First-principles data

With MACE-MPA-0 (machine-learned potential), we obtain for tetragonal Cd5Se4Te (I-4m2, tetragonal) a Hill shear modulus of 12.91 GPa, a Hill-averaged Young's modulus of 34.80 GPa, an elastic modulus C11 of 59.83 GPa, an elastic modulus C12 of 21.81 GPa, an elastic modulus C13 of 33.28 GPa and an elastic modulus C33 of 46.74 GPa.
With PET-MAD-S 1.6 (machine-learned potential), we obtain for CuAu-ordered Ga2SbAs a Hill shear modulus of 34.96 GPa, a Hill-averaged Young's modulus of 86.83 GPa, a mixing enthalpy with respect to F-43m GaSb and F-43m GaAs of 26.98 meV per atom, a Voigt-Reuss-Hill Poisson ratio ν_VRH of 0.242, a polycrystalline longitudinal sound velocity of 4.355 km/s and a speed of sound (shear waves, polycrystal) of 2.541 km/s.